Computed values

| Compound | Space group | System | Theory | Result |
|---|---|---|---|---|
| Ag₂GeTe₃ | Cm | - | N12 | density of electronic states g(E) within roughly 0.4 eV on either side of the Fermi level 0.292 states/eV per atom |
| In₅Si | P2/m | - | HSE06 | density of electronic states g(E) within roughly 0.4 eV on either side of the Fermi level 0.431 states/eV per atom |
| GaIn₂Rh₂Ru | I4/mmm | - | optB88-vdW | density of electronic states g(E) within roughly 0.4 eV on either side of the Fermi level 0.447 states/eV per atom |
| ZrTa₂N₃ | Ima2 | - | OFR2 | density of electronic states g(E) within roughly 0.4 eV on either side of the Fermi level 0.247 states/eV per atom |
| Sn₄Re | Fmmm | cell parameters taken from MnSn₄ | LDA+SOC | density of electronic states g(E) within roughly 0.4 eV on either side of the Fermi level 0.469 states/eV per atom |
| AlCo₂Si | Immm | - | HSE06 | density of electronic states g(E) within roughly 0.4 eV on either side of the Fermi level 0.203 states/eV per atom; spin polarization near EF 24.91 %; maximum spin magnetic moment on a single atom 0.928 μB |
| ZnLa₄ | I4/mmm | - | r²SCAN+SOC | density of electronic states g(E) within roughly 0.4 eV on either side of the Fermi level 1.308 states/eV per atom |
| HgZnNi₂Pt₈ | I4/mmm | - | HSE06 | density of electronic states g(E) within roughly 0.4 eV on either side of the Fermi level 0.401 states/eV per atom; spin polarization near EF -13.66 %; maximum spin magnetic moment on a single atom 1.359 μB; energy of mixing ΔE_mix (reference states: Pt₄NiZn and Pt₄NiHg, both in space group P4/mmm) 9.599 meV/atom |